{"formula": "CsFe2Se3", "sg": "Cmcm", "xc": "r2SCAN+rVV10", "square root of the per-axis mean-square displacement (MSD) of Cs at 298 K [Å]": 0.151, "square root of the per-axis mean-square displacement (MSD) of Fe at 298 K [Å]": 0.118, "square root of the per-axis mean-square displacement (MSD) of Se at 298 K [Å]": 0.131}
{"formula": "ordered Ag2Te0.5Se2.5", "sg": "I4/m", "xc": "r2SCAN", "square root of the per-axis mean-square displacement (MSD) of Ag at 298 K [Å]": 0.124, "square root of the per-axis mean-square displacement (MSD) of Te at 298 K [Å]": 0.101, "square root of the per-axis mean-square displacement (MSD) of Se at 298 K [Å]": 0.142}